## amorphous InGaZnO4 (cooled at 3 K/ps), O atom (bonded to 2 In and 1 Zn; to 3 In and 1 Zn without the defect; 3.69 Å from the defect) at an O vacancy holding one H (charge -1; as H on metal; the missing O was bonded to 2 In and 2 Zn; nearest metals In at 1.7 Å, Zn at 1.9 Å, In at 2.1 Å, Zn at 2.4 Å and Ga at 3.4 Å)
HSE06 on r2SCAN geometries results
remark: such values missed their lab check; a learned potential made the glass; it may ionize in a larger cell; metals trap two of the electrons, and in HSE06 such forms are almost never as stable as charge +1
¹⁷O quadrupole coupling constant (C_Q): 4.95 MHz